Cu (111)/La-terminated X1 oxyorthosilicate-structured La₂SiO₅ (010) by r2SCAN+rVV10 => interface spacing 1.91 Å
Ta (110)/HfO₂ (100) (polar orthorhombic hafnia type) by r2SCAN+rVV10 => interface spacing 1.39 Å
W (110)/orthorhombic perovskite-structured NaTaO₃ (010) by r2SCAN+rVV10 => interface spacing 2.30 Å
TiN (001)/Sr-terminated orthorhombic perovskite-structured SrHfO₃ (101) by r2SCAN+rVV10 => interface spacing 2.31 Å
Au (111)/fluorite-structured ThO₂ (110) by r2SCAN+rVV10 => interface spacing 2.71 Å
Ir (001)/cubic perovskite-structured KTaO₃ (110) by r2SCAN+rVV10 => interface spacing 1.92 Å
Cu(111) on LiTaO3(10−10) (lithium niobate structure) by r2SCAN+rVV10 => interface spacing 1.93 Å